| compound | space group | system | method | remark | result |
|---|---|---|---|---|---|
| gas-phase reaction SiF(OH)3 → SiF(OH)2 + OH | - | - | PBE0-D3(BJ) | - | Si-O bond length to the leaving ligand in the reactant 1.627 Å; sum of Wiberg-Mayer bond orders to the leaving ligand 0.79; reciprocal of the compliance constant of the bond that breaks 504 N/m; Bader fragment charge of the leaving ligand before dissociation -0.82 e; electronic dissociation energy to unrelaxed fragments 565 kJ mol⁻¹ |
| gaseous V(NMe2) | - | name: (dimethylamido)vanadium | ωB97M-V//ωB97X-D3(BJ) | - | V 4s contribution to the hole orbital after ionisation without geometry relaxation 73 %; V 3d contribution to the hole orbital after ionisation without geometry relaxation 22 %; contribution from outside the free atoms' occupied shells to the orbital emptied by vertical ionisation 5 %; RMS radius of the orbital vacated by vertical ionization 1.8 Å |
| Cu2ZnZr | No. 225 | - | RPBE + Boltzmann transport with electron-phonon scattering | the same calculation in r2SCAN missed its lab check on Hall coefficients for a constant mean free path | weak-field ordinary Hall coefficient at 295 K 1.31 ×10⁻¹⁰ m³/C; phonon-limited Hall mobility μH at 295 K 6.0 cm² V⁻¹ s⁻¹ |
| PtBr⁺ + O dissociation pathway of isolated PtOBr⁺ | - | - | ωB97M-V//ωB97X-D3(BJ) | not checked against measurements; unsure, as CCSD(T) disagrees | dissociation energy (T = 0 K) 2.65 eV |